First-principles data

DFT (PBEsol) gives a single adatom of Cu on Ru(0001) with one quarter of its top-layer sites taken by Ga (remark: the added element's arrangement is assumed) a distance to the nearest Ga atom (at the easiest hop's saddle) of 2.37 Å, a height above the clean surface's outermost atom (at the easiest hop's saddle) of 1.69 Å, a Bader charge (at the easiest hop's saddle) of 0.02 e and a magnitude of its Hirshfeld spin moment (at the easiest hop's saddle) of 0.00 μB.
r²SCAN+rVV10 predicts that a single adatom of Ru on Cu(100) with one quarter of its top-layer sites taken by Ga (remark: the added element's arrangement is assumed) has a distance to the nearest Ga atom (at its lowest site) of 2.42 Å, a height above the clean surface's outermost atom (at its lowest site) of 1.55 Å, a Bader charge (at its lowest site) of -0.12 e and a magnitude of its Hirshfeld spin moment (at its lowest site) of 2.03 μB.